Simulation summary

polar orthorhombic (Pca21) ZrO2 with Ga on 6.25% of the cation sites and compensating vacancies on 1.56% of the O sites, (111) film at 0% biaxial strain, one quasi-random Zr30Ga2O63 cell, lowest unconstrained path found for polarization reversal in 32 formula units / HSE06 on r²SCAN+rVV10 geometries / calculated E_g (at the transition state) 5.11 eV
polar orthorhombic (Pca21) HfO2 with Na on 6.25% of the cation sites and compensating vacancies on 4.69% of the O sites, stress-free, one quasi-random Hf30Na2O61 cell, uniform polarization reversal with oxygen crossing the cation planes, through Pbcm / HSE06 on r²SCAN+rVV10 geometries / calculated E_g (at the transition state) 4.96 eV
stack of two WSSe monolayers with opposing dipoles (Se-W-S/S-W-Se) in the AbA BcB arrangement, at -4% biaxial strain, sites lettered from the bottom, anions in capitals / HSE06 on r²SCAN+rVV10 geometries (remark: not checked against measurements) / calculated E_g 1.97 eV
wurtzite GaN with Mg on 16.7% of the cation sites and Zr on 16.7% of the cation sites, (0001) film at -2% biaxial strain, one quasi-random Ga32Mg8Zr8N48 cell, lowest unconstrained path found for polarization reversal in 48 formula units / HSE06 on r²SCAN+rVV10 geometries / calculated E_g (at the transition state) 2.84 eV
wurtzite GaN with Ca on 16.7% of the cation sites and Zr on 16.7% of the cation sites, (0001) film at -2% biaxial strain, one quasi-random Ga32Ca8Zr8N48 cell / HSE06 on r²SCAN+rVV10 geometries (remark: this method missed its lab check) / calculated E_g (counting any defect levels) 2.56 eV
polar orthorhombic (Pca21) HfO2 with Mg on 6.25% of the cation sites and compensating vacancies on 3.12% of the O sites, (111) film at -2% biaxial strain, one quasi-random Hf30Mg2O62 cell, uniform polarization reversal with the polar and spacer layers swapping roles / HSE06 on r²SCAN+rVV10 geometries / calculated E_g (at the transition state) 5.63 eV
polar orthorhombic (Pca21) HfO2 with uncompensated vacancies on 3.12% of the O sites, clamped to the polar phase's (001) plane at +2% biaxial strain, in its own lowest orientation, Hf32O62 cell / HSE06 on r²SCAN+rVV10 geometries (remark: not checked against measurements) / calculated E_g (counting any defect levels) 2.10 eV
O-deficient orthorhombic Pca2_1 Hf₀.₅Zr₀.₅O₂ with uncompensated vacancies on 3.12% of the O sites, clamped to the polar phase's (111) plane at 0% biaxial strain, in its own lowest orientation, one quasi-random Hf16Zr16O62 cell / HSE06 on r²SCAN+rVV10 geometries (remark: not checked against measurements) / calculated E_g (counting any defect levels) 2.36 eV